Simulation summary

r2SCAN gives cubic MgIr<sub>2</sub>Ga (Fm-3m, No. 225) a modulus of rigidity of 109 GPa, an elastic modulus (E) of 280 GPa, a Poisson ratio of 0.28, a theoretical density of 14.1 g/cm^3, a bulk modulus (K) of 209 GPa and a universal anisotropy factor A<sub>U</sub> of 0.06.
r2SCAN predicts that orthorhombic Ti<sub>3</sub>Mo<sub>2</sub>Ga (Cmmm, No. 65) has a Ga 4p electron count per atom (filled states) of 2.6 and a barycentre of the filled part of the Ga 4p band referenced to the Fermi energy of -2.54 eV.
HSE06 gives Rb4AuI2Cl (P2/m) a computed minimum direct band gap of 3.96 eV, a computed band gap including spin-orbit coupling of 3.89 eV and a computed direct gap E<sub>g</sub>,dir with spin-orbit coupling included of 3.89 eV.
r2SCAN+rVV10 gives NaSbTe2 (R-3m) an occupied Te 5p band center relative to the valence band maximum of -2.10 eV.
r2SCAN+rVV10 predicts that monoclinic Ba<sub>4</sub>Ge<sub>2</sub>Bi<sub>5</sub> (P2/m, No. 10) has a position of the reflectivity dip of 720 nm and a dip reflectivity R<sub>dip</sub> of 42 %.
r2SCAN gives monoclinic YMnAl<sub>11</sub> (C2/m, No. 12) a formation enthalpy of -0.2 eV atom⁻¹.
r2SCAN predicts that Cs2Ac2Ti3O10 (I4/mmm) has a closest Ti–O contact distance of 1.73 Å, a closest Ac–O contact distance of 2.62 Å and a closest Cs–O contact distance of 2.88 Å.
HSE06 gives Zr3Ni4As4 (I-42m) a computed band gap of 0.9 eV.
r2SCAN+rVV10 gives orthorhombic Cs<sub>2</sub>RbAlAs<sub>2</sub> (Ibam, No. 72) a size of the Rb NMR quadrupolar coupling C<sub>Q</sub> of 34.6 MHz, a highest nuclear quadrupole resonance frequency of rubidium of 17.4 MHz, a V<sub>zz</sub> at the Al nucleus of -0.29 ×10²¹ V/m², an EFG asymmetry (Al) of 0.60, a size of the Al NMR quadrupolar coupling C<sub>Q</sub> of 1.03 MHz and a highest nuclear quadrupole resonance frequency of aluminum of 0.290 MHz.
r2SCAN+rVV10 gives monoclinic Cs<sub>2</sub>GeS<sub>3</sub> (C2/m, No. 12) a splitting of the top two valence bands of 0.00 eV.
r2SCAN+U gives monoclinic MgV<sub>6</sub>O<sub>15</sub> (Cm, No. 8) a ⟨q<sub>Bader</sub>⟩(Mg) of 1.78 e, a ⟨q<sub>Bader</sub>⟩(V) of 2.28 e and a ⟨q<sub>Bader</sub>⟩(O) of -1.03 e.
r2SCAN predicts that tetragonal Al<sub>8</sub>Cu<sub>4</sub>Ho (I4/mmm) has a Drude plasma energy ħΩ_p of 4.43 eV, an RMS Fermi velocity of 6.73 ×10⁵ m/s, a resistivity–mean free path product (ρλ) of 17.6 ×10⁻¹⁶ Ω m², a ħω_p,min of 4.37 eV, a largest intraband plasma frequency of 4.54 eV and a ρ × λ (best axis) of 16.5 ×10⁻¹⁶ Ω m².
r2SCAN+rVV10 gives monoclinic TiF<sub>4</sub> (P2<sub>1</sub>/c, No. 14) a closest Ti–F contact distance of 1.74 Å.
r2SCAN+rVV10 predicts that monoclinic Th<sub>2</sub>CCl<sub>3</sub> (C2/m, No. 12) has an average electron effective mass of 4.30 m_e.
r2SCAN gives monoclinic LaMg<sub>9</sub>Ag<sub>3</sub> (C2/m, No. 12) a density of states at the Fermi level of 0.47 per eV per atom.
r2SCAN gives orthorhombic KSr<sub>2</sub>RuO<sub>5</sub> (Immm, No. 71) a magnetization M of 0.0 μB per atom.
r2SCAN predicts that tetragonal ZrPtGa<sub>5</sub> (P4/mmm, No. 123) has a computed band gap of 0.0 eV.
r2SCAN predicts that monoclinic Na<sub>2</sub>PaUO<sub>6</sub> (P2<sub>1</sub>/c, No. 14) has a magnetic moment at the U site of 0.90 μB.
r2SCAN+rVV10 gives monoclinic NaCeBrCl<sub>4</sub> (C2/m, No. 12) a V<sub>zz</sub> at the Na nucleus of 0.71 ×10²¹ V/m², an EFG asymmetry (Na) of 0.07, a size of the Na NMR quadrupolar coupling C<sub>Q</sub> of 1.79 MHz, a highest nuclear quadrupole resonance frequency of sodium of 0.894 MHz, a V<sub>zz</sub> at the Ce nucleus of 12.4 ×10²¹ V/m² and an EFG asymmetry (Ce) of 0.69.
r2SCAN gives Ca2CuGa7 (P4mm) a spectral width of the indefinite-permittivity range of 0.18 eV and an average interband contribution to Im(ε) in the 800–2500 nm range of 24.
r2SCAN+U+rVV10 gives rhombohedral Tl<sub>2</sub>MnSnI<sub>6</sub> (R3, No. 146) a conduction-band effective mass parallel to the ab plane of 0.76 m_e and an electron effective mass along c of 0.55 m_e.
r2SCAN gives cubic La<sub>3</sub>Co<sub>4</sub>Ga<sub>4</sub> (I-43m, No. 217) a single-crystal elastic constant C11 of 132 GPa, a single-crystal elastic constant C12 of 52.0 GPa and a single-crystal elastic constant C44 of 43.2 GPa.
r2SCAN predicts that cubic Laves phase NdMg<sub>2</sub> has a CIELAB lightness L* of 77, a CIELAB a* of 0.00, a CIELAB b* (+ yellow, − blue) of -3 and a CIELAB chroma C* of 3.
r2SCAN predicts that K3PdIn3O8 (R-3m) has a closest Pd–O contact distance of 2.05 Å, a closest In–O contact distance of 2.18 Å and a closest K–O contact distance of 2.71 Å.
r2SCAN gives CaCuGe2O6 (P21/c) a bulk-to-shear modulus ratio of 2.26, a compressional wave velocity of 6.00 km/s, a transverse acoustic velocity of 3.17 km/s, an average speed of sound of 3.54 km/s, a Debye temperature of 464 K and a minimum lattice thermal conductivity of 1.3 W/m-K.
r2SCAN gives tetragonal Ba<sub>2</sub>Pd<sub>4</sub>InSn<sub>3</sub> (P-4m2, No. 115) an imaginary dielectric function ε<sub>2</sub> (interband only) at 0.5 eV of 75, an imaginary dielectric function ε<sub>2</sub> (interband only) at 0.75 eV of 49, an imaginary dielectric function ε<sub>2</sub> (interband only) at 1 eV of 32, an imaginary dielectric function ε<sub>2</sub> (interband only) at 1.25 eV of 24, an imaginary dielectric function ε<sub>2</sub> (interband only) at 1.5 eV of 20 and an imaginary dielectric function ε<sub>2</sub> (interband only) at 2 eV of 9.8.
r2SCAN gives monoclinic Zr<sub>3</sub>Fe (C2/m, No. 12) (remark: metallic, and in good metals electrons carry most of the heat) a bulk-to-shear modulus ratio of 2.83, a compressional wave velocity of 4.64 km/s, a transverse acoustic velocity of 2.28 km/s, an average speed of sound of 2.56 km/s, a Debye temperature of 279 K and a minimum lattice thermal conductivity of 0.69 W/m-K.
r2SCAN+U gives TiTa3O6 (R-3) an average Bader volume per Ti atom of 7.2 Å3, an average Bader volume per Ta atom of 12.1 Å3 and an average Bader volume per O atom of 13.8 Å3.
r2SCAN gives Zr3B4 (Immm) (remark: metallic, and in good metals electrons carry most of the heat) an electronic thermal conductivity κ<sub>e</sub> at 300 K estimated using the Wiedemann-Franz law of 36 W/m-K, a bulk-to-shear modulus ratio of 1.16, a compressional wave velocity of 8.26 km/s, a transverse acoustic velocity of 5.23 km/s, an average speed of sound of 5.75 km/s, a Debye temperature of 745 K and a minimum lattice thermal conductivity of 2.0 W/m-K.
r2SCAN gives Dy5Co2B6 (R-3m) a Dy 5d electron count per atom (filled states) of 2.1, a barycentre of the filled part of the Dy 5d band referenced to the Fermi energy of -1.90 eV, a Co 3d electron count per atom (filled states) of 7.8, a barycentre of the filled part of the Co 3d band referenced to the Fermi energy of -2.05 eV, a B 2p electron count per atom (filled states) of 2.5 and a barycentre of the filled part of the B 2p band referenced to the Fermi energy of -4.69 eV.
r2SCAN+U predicts that monoclinic Mo<sub>2</sub>O<sub>2</sub>(PO<sub>4</sub>)(P<sub>2</sub>O<sub>7</sub>) (C2/c, No. 15) has a formation enthalpy of -2.2 eV atom⁻¹.
r2SCAN gives rhombohedral ZrTi<sub>2</sub>Ni<sub>9</sub> (R3m, No. 160) a density of states at the Fermi level of 0.29 per eV per atom.